DFT results

clean Ru(0001) surface, reaction RuCpEt(CO)2 → C9H9O2Ru* + H* (by C-H scission; RuCpEt(CO)2 = dicarbonyl(cyclopentadienyl)(ethyl)ruthenium) at a full inhibitor layer of acetic acid (bound by AcOH → C2H3O2* + ½ H2; 7.6 per nm²), less one molecule per cell,, simulation cell cross-section 1.57 nm² by r²SCAN+rVV10 => Bader charge of the reacting Ru atom at the transition state 0.08 e, Bader charge of the reacting C atom at the transition state -0.12 e, Bader charge of the reacting H atom at the transition state -0.20 e